First-principles data

aqueous Ga–As oxidation reaction between H2O2 and the Ga(OH)2(H2O)–AsH2 molecular cluster model of GaAs, 3 addl. explicit H2O, 1 M etchant, alt. path (not lowest found), stepwise oxidation by ωB97M-V/SMD//B3LYP-D4 (remark: this method missed its lab check; probably too high, as this functional overestimates saddles with a long O-O bond; the metal has fewer neighbors than in many solids, so may react far more easily than its film; the metal may hold too few waters; ωB97M-V's barriers on metals are below measured ones) => ΔG‡(25 °C, largest rise from reactants or any earlier minimum) 117.1 kJ/mol
gaseous FeF2(CO), name: carbonyldifluoroiron by ωB97M-V//ωB97X-D3(BJ) (remark: spin-contaminated) => proportion of Fe 3d character in the extra electron's orbital in the optimised anion structure 40 %, proportion of C 2p character in the extra electron's orbital in the optimised anion structure 31 %, proportion of O 2p character in the extra electron's orbital in the optimised anion structure 18 %, proportion of F 2p character in the extra electron's orbital in the optimised anion structure 7 %, fraction of the excess-electron orbital not spanned by the occupied free-atom shells at the anion equilibrium geometry 4 %, root-mean-square orbital radius r_rms of the excess electron (relaxed anion) 1.6 angstrom
wurtzite AlN alloyed with In at 33.3% of the cation sites, (0001) film, -3% epitaxial strain, one Al32In16N48 SQS supercell, single-domain state by r2SCAN+rVV10 => clamped-ion contribution to the piezoelectric constant e33 -0.72 C/m², ion-relaxation contribution to e33 1.58 C/m², clamped-ion elastic modulus C33 479 GPa
boron arsenide (F-43m), ISF lying in the (111) plane, 10×10²⁰ h⁺/cm³ in the valence band by PBEsol on r2SCAN geometries (remark: not checked against measurements) => planar fault energy 24.5 mJ/m²
hafnium oxide (P21/c), baddeleyite form, lattice parameters a < b < c, monoclinic angle β = 100°, under (110)[001] shear stress only by r²SCAN (remark: past the peak, where the crystal may have given way) => length of the most stretched Hf–O bond at 14% shear strain 2.633 angstrom
YRu2Ge2 (I4/mmm), r2SCAN structure by r2SCAN + SOC + Boltzmann transport with a constant mean free path (remark: the same calculation in r2SCAN missed its lab check) => apparent charge-carrier density from the modulus of the mean Hall constant at 295 K 3.13 ×10²² cm⁻³, μ_H/λ at 295 K (mean free path λ in nm) 1.31 cm²/Vs
Cl-decorated Σ9 [1-10] (221) symmetrical tilt GB in CsCl-type RuAl (Cl on Al sites), solute concentration per unit boundary area: 3.75 nm⁻² by r²SCAN => shortest Cl-Ru contact 2.35 angstrom, shortest Cl-Al contact 2.94 angstrom, Bader charge of the Cl solute -0.50 e, normal expansion relative to the clean grain boundary 0.19 angstrom
electron-impact fragmentation of WF2Cl4 gas into the cation WFCl4⁺ and the atomic anion F⁻ by r2SCAN-D4//ωB97X-D3(BJ) (remark: not checked against measurements) => thermodynamic threshold (T = 0 K) 9.39 eV
aqueous-phase [Au(NH2OH)(H2O)]+, linear, singlet, ligand bound by 1 amine N, protonated at O on N; ligand, in any protonation state: hydroxylamine by B3LYP-D4/C-PCM with no outer waters => r(Au–N_amine) 2.043 angstrom, Au–O(H2O) bond length 2.083 angstrom
sinoite (disilicon dinitride oxide), N monovacancy, lowest-energy structure taken separately for each charge by HSE06 (remark: the same atoms are lower as another defect; the supercell may bias an open shell's anisotropy; it may have changed its form; not checked against measurements) => ΔE_form (-2% biaxial strain, (001) plane, q = 0) -407 meV
gas-phase DEA channel Ga(OSiH3) + e⁻ → Ga⁻ + SiH3O by B2GP-PLYP-D3(BJ)//ωB97X-D3(BJ) (remark: not checked against measurements; an atom's spin-orbit lowering may be too small) => thermodynamic threshold (T = 0 K) 4.98 eV
Ca adatom on free-standing 1L 1H-MoS2 with one V_Mo point defect, adsorption geometry, 80-atom sheet under periodic boundary conditions by r2SCAN+rVV10 => highest occupied molecular orbital (HOMO) energy with respect to the vacuum on the atom's side of the sheet -4.80 eV, LUMO energy referenced to vacuum at the atom-bearing face -4.42 eV
one Li adatom on free-standing monolayer 1H-MoS2 with a 21.8° pentagon-heptagon tilt boundary containing Mo-Mo bonds, adsorption geometry, 120-atom sheet under periodic boundary conditions by HSE06+rVV10 on r2SCAN+rVV10 geometries (remark: the cell has a second, opposite boundary) => highest occupied molecular orbital (HOMO) energy with respect to the vacuum on the atom's side of the sheet -5.60 eV, LUMO energy referenced to vacuum at the atom-bearing face -4.99 eV
NO overlayer on ScSi(010) (mixed Sc/Si termination, c < a < b), lateral cell area: 1.16 nm² by RPBE//rev-vdW-DF2 (remark: not checked against measurements; the surface itself rearranges; lies above a mixture of thinner and denser layers in rev-vdW-DF2; the program warned about an electronic state) => average adsorption energy per adsorbate at a coverage of 5.2 nm⁻² (negative if bound) -2.53 eV
a 3-layer stack of MoS2 in AbA BcB AbA stacking, sites lettered from the bottom, anions in capitals, in an applied vertical field D/ε0, positive upward, atoms held fixed, steps are vacuum above minus below, without the applied field's own drop by LDA (remark: not checked against measurements) => electrostatic potential step at D/ε_0 = -2 V/nm -3119.8 mV, electrostatic potential step at D/ε_0 = -1 V/nm -1560.0 mV, electrostatic potential step at D/ε_0 = -0.4 V/nm -624.0 mV, electrostatic potential step at D/ε_0 = 0 V/nm 0.0 mV, electrostatic potential step at D/ε_0 = 0.4 V/nm 624.0 mV, electrostatic potential step at D/ε_0 = 1 V/nm 1560.0 mV
AlSb (F-43m), intrinsic stacking fault on (111), with 10×10²⁰ free holes per cm³ by PBEsol on r2SCAN geometries (remark: not checked against measurements) => planar fault energy 18.6 mJ/m²